2H-ZnSe; r²SCANh; calculated E$_g$^dir 2.52 eV; crystal density 5.27 g cm⁻³; formation energy with respect to competing phases -549 meV per atom [measured: band gap 2.8 eV (wurtzite, 300 K, direct), density 5.26 g/cm³ (wurtzite, 300 K)]
hexagonal HoNiAl(11$\bar{2}$1) slab (P$\bar{6}$2m), spin-paired calculation; r²SCAN; E$_{surf}$ 1.4 J/m^2
tetragonal Li$_2$NiSn$_2$ (I4$_1$/amd); r²SCAN; E$_{form}$ -0.3 eV per atom
orthorhombic CaMg$_{40}$Zn$_7$N$_{32}$(011) slab (Imm2); r²SCAN (remark: may be polar); E$_{surf}$ 1.5 J/m^2
trigonal AlSiTe$_3$ (P$\bar{3}$1m); r²SCAN; crystal density 4.75 g cm⁻³; formation energy with respect to competing phases 9 meV per atom; cohesive energy 3.35 eV per atom
tetragonal HfPt$_8$(211) slab (I4/mmm); r²SCAN; workfunction 5.0 eV
tetragonal CsAuI$_2$Cl (I4/mmm); HSE06; calculated VBM–CBM gap 0.8 eV
1T-CrS$_2$; r²SCAN+rVV10; E$_{exfol}$ 31.26 meV Å⁻²
cubic SrNb$_2$O$_6$(100) slab (Fm$\bar{3}$m), atoms: as cut; r²SCAN+rVV10; semilocal IP 5.99 eV; depth of the conduction band minimum below the vacuum level in semilocal DFT 4.06 eV
orthorhombic Y$_{12}$Cu$_5$Sb(011) slab (Immm); PBEsol; workfunction 3.3 eV
triclinic CuGe$_{12}$Si$_{16}$P$_3$ (P1), Na$_{\mathrm{i}}$; r²SCAN (remark: may include the filling of a band); binding energy for single-Na insertion -1.10 eV; insertion voltage for a single Na atom -1.10 V
CuAu-ordered AgInSe$_2$(001) slab (P$\bar{4}$m2); r²SCAN (remark: may be polar); E$_{surf}$ 0.9 J/m^2
orthorhombic HfO$_2$ (Pca2$_1$), Mn$_{\mathrm{i}}$; r²SCAN; binding energy for single-Mn insertion -5.10 eV; effective volume of one added manganese atom 10.6 Å3; change in total cell magnetisation on addition of one manganese atom 3 μ_B
monoclinic Ti$_5$Al$_2$(201) slab (C2/m); r²SCAN; E$_{surf}$ 2.0 J/m^2
pyroxmangite (MnSiO3) (P-1); r²SCAN+U; crystal density 3.75 g cm⁻³; formation energy with respect to competing phases -5 meV per atom [measured: MnSiO3 (rhodonite, triclinic, P-1): density 3.72 g/cm³]
orthorhombic Li$_3$Hg$_3$Sn (Cmmm); r²SCAN+rVV10; bulk elastic modulus 38 GPa